DFT results

hybrid DFT (HSE06) predicts that Ba<sub>2</sub>CaSeO<sub>6</sub> (Fm-3m, No. 225) has a volume of 13.7 Å3/atom.